Calculated properties

[r2SCAN+U] NdMnO4 (space group I4_1/amd): compression modulus = 125 GPa
[r2SCAN+rVV10] CuHg2AlSe4 (space group I-4): lattice contribution to the thermal conductivity along a at 300 K (Boltzmann transport, r2SCAN functional) = 0.69 W m⁻¹ K⁻¹, lattice thermal conductivity along the b axis at 300 K (BTE, r2SCAN) = 0.69 W m⁻¹ K⁻¹, lattice thermal conductivity κL in the c direction at 300 K from the phonon BTE with the r2SCAN functional = 0.66 W m⁻¹ K⁻¹, thermal-conductivity-weighted median phonon mean free path at 300 K from r2SCAN BTE calculations = 19.1 nm, isotopically pure average lattice thermal conductivity at 300 K (r2SCAN, BTE) = 0.68 W m⁻¹ K⁻¹, r2SCAN BTE 4ph share of heat-carrying phonon scattering at T = 300 K = 39.0 %
[r²SCAN] strontium pyrotantalate (space group Fd-3m), (111) surface (remark: may be polar): specific surface energy = 2.02 J m-2
[r²SCAN] Sr2Hf7O16 (space group R-3), (11-23) surface: valence band maximum below the vacuum level = 6.57 eV
[r²SCAN] L21 Fe2TiSn, (210) surface: specific surface energy = 1.96 J m-2
[r²SCAN] BaY2Se4 (space group Pnma): lattice contribution to the thermal conductivity along a at 300 K (Boltzmann transport, r2SCAN functional) = 1.69 W m⁻¹ K⁻¹, lattice thermal conductivity along the b axis at 300 K (BTE, r2SCAN) = 3.68 W m⁻¹ K⁻¹, lattice thermal conductivity κL in the c direction at 300 K from the phonon BTE with the r2SCAN functional = 1.77 W m⁻¹ K⁻¹, thermal-conductivity-weighted median phonon mean free path at 300 K from r2SCAN BTE calculations = 22.6 nm, isotopically pure average lattice thermal conductivity at 300 K (r2SCAN, BTE) = 2.41 W m⁻¹ K⁻¹, r2SCAN BTE 4ph share of heat-carrying phonon scattering at T = 300 K = 8.0 %
[r²SCAN] HfZr7 (space group Immm), (103) surface: specific surface energy = 1.75 J m-2
[r2SCAN+rVV10] cubic K2LiAlF6 (space group Fm-3m): magnetic moment per atom = 0.00 μB/atom
[Boltzmann equation in r2SCAN] Hg2Ge2AsP3 (space group C2) (remark: without scattering by electrons): highest-to-lowest directional ratio of lattice thermal conductivity κl at 300 K obtained by solving the BTE with r2SCAN force constants = 1.11, κ_lat along the lowest-conductivity axis (T = 300 K, BTE, r²SCAN) = 1.85 W m⁻¹ K⁻¹, directionally averaged lattice thermal conductivity κL at 300 K from the r2SCAN phonon BTE = 1.96 W m⁻¹ K⁻¹
[r²SCAN] Sc2In (space group P6_3/mmc): crystallographic density Dx = 4.92 g/cm³, energy relative to the most stable decomposition products = -31 meV per atom, cohesive energy (E_coh) = 3.96 eV atom⁻¹, D(EF) = 0.88 per eV per atom
[r²SCAN] Li2GeS3 (space group Cmc21), (110) surface: specific surface energy = 0.42 J m-2
[phonons at Γ and the response to a field (r2SCAN+rVV10)] BaAgTeF (space group P4/nmm): DC dielectric constant specified in the AMSET settings = 12.5, polar phonon effective energy ħω_eff = 24 meV
[HSE] ordered Mg0.2Cd0.8Te (space group I-4): theoretical Eg^dir = 1.92 eV
[PBEsol, with the gap widened to HSE06's] lithium scandium oxide (space group I4_1/amd): high-frequency dielectric constant with the band gap corrected to the HSE06 value = 3.7, static relative permittivity εr with the bandgap opened to match HSE06 = 24.6
[r²SCAN] dicobalt boride (space group I4/mcm), (112) surface: work function φ = 4.46 eV
[HSE] Ba5Ga6O14 (space group Cmc21): theoretical band gap = 4.62 eV